We ran r2SCAN meta-GGA on Bi1 Ca2 O4 (Fd-3m, no. 227) and found that its lattice constant a is 9.551 Å.
When Hf5Rh4Zn (P4/mmm) is calculated with DFT (PBEsol), the formation energy is -0.70 eV per atom.
We ran HSE06 hybrid DFT on the (010) surface of Be2HgZnSe4 (Cm) (7.7 Å film) and found that its ionization potential is 6.31 eV.
We ran r2SCAN+rVV10 on F8 Fe3 H4 O2 (C2/m, no. 12) (remark: not the ground state) and found that its density of states within about 0.4 eV of the Fermi level is 0.227 states/eV per atom, its spin polarisation near the Fermi level is -100 % and its largest spin moment on one atom is 4.048 μB.
When the (111) facet of In3 Sn1 (Pm-3m, no. 221) (t_film = 8.1 Å) is calculated with DFT (PBEsol) (remark: doubtful), the work function is 3.96 eV.
We ran HSE06+D3(BJ) on selenium at the tellurium position (Se_{Te}) (site 1 of 3) in Sb4 Te3 (R-3m, no. 166) (4.17% Se-doped) and found that its computed gap between filled and empty levels is 0.110 eV.
We ran r2SCAN+SOC on the (010) facet of Au6 Rh1 Zr2 (C2/m, no. 12) (t_film = 5.8 Å) and found that its work function is 4.61 eV.
When the (10-10) facet of Pd1 Pt1 Sb2 (P-3m1, no. 164) (t_film = 14.3 Å) is calculated with DFT-LDA, the work function is 4.80 eV.
When As1 In2 K2 P1 (P-1, no. 2) is calculated with r2SCAN+D3(BJ), the formation energy is -0.56 eV per atom.
We ran DFT-LDA on a neutral phosphorus monovacancy (V_{P}) (next to 4 Ga) in Al1 Ga3 P3 Sb1 (R3m, no. 160) (32-atom cell, chemical potentials of the pure elements) (remark: doubtful: it includes the strain energy of another functional's geometry) and found that its formation energy is 2.22 eV.
We ran HSE06 hybrid DFT on the (11-20) facet of Cd1 Mg1 S1 Se1 (P3m1, no. 156) (t_film = 8.3 Å) and found that its mean distance to the nearest neighbour is 2.480 Å, its distance between the film's outermost nuclei is 6.675 Å and its shortest distance between two atoms is 2.363 Å.
When a (11-20)-cut slab of Al6 Cu3 Ir1 (≈8 Å thick, Al → Co substitution at the outermost Al sites) is calculated with DFT (PBEsol), the net magnetic moment is 0.43 μB per atom.
When the (11-20) facet of F6 Ga1 In1 (R-3, no. 148) (t_film = 5.2 Å) is calculated with GAM, the ionization potential is 9.68 eV.
We ran r2SCAN+rVV10 on Co1 Fe3 Mo1 (P1, no. 1) (remark: doubtful) and found that its net magnetic moment is 1.79 μB per atom.
When the (010) facet of Co2 La1 Zn5 (Immm, no. 71) (t_film = 7.2 Å) is calculated with r2SCAN+rVV10, the surface energy is 1.52 J/m².
We ran HSE06 hybrid DFT on cubic KNbO3 and found that its computed band gap is 2.86 eV.